Computed values

When B on O's site in wurtzite BeO (P63mc) (charge -3) is calculated with GGA-PBEsol, the d(B–Be) for the 6th nearest Be atom is 1.99 Å and the k_stretch(B–Be) for the 6th nearest Be is 1.1 eV/Å².